First-principles data

AMSET without the carriers' screening of phonons (r2SCAN's bands fitted to HSE06's, with spin-orbit coupling) predicts that hexagonal antiperovskite Ba3SbN in P63/mmc (temperature: 600, bands: hse06, carriers: holes, doping: 19) has an AMSET-calculated hole mobility μ_h at 600 K of 22 cm²/(V s), a hole mobility μ_h at 600 K along the second-highest-mobility axis (AMSET) of 19 cm²/(V s), a POP share of the total hole scattering rate at 600 K (pure crystal) of 99 %, a polar optical phonon scattering rate of holes in the pure crystal at 600 K of 205.7 per ps, an AMSET carrier mobility at a p-type doping level of 10¹⁹ cm⁻³ and T = 600 K of 20 cm²/(V s) and a σ (p = 10¹⁹ cm⁻³, 600 K, AMSET) of 31 S/cm.